Simulation summary

At the DFT-PBEsol level, Lu2BiTe (C2/m) shows a V/N of 27.6 Å³ per atom.